According to r2SCAN meta-GGA, CoNi6Sb (space group P-6m2, no. 187) has a mass per unit volume of 9.533 g/cm3, a mean NN distance of 2.485 angstrom, a lattice constant a of 5.080 angstrom, a unit cell dimension c of 4.153 angstrom and an average of the 12 shortest interatomic distances from the Co site of 2.537 angstrom.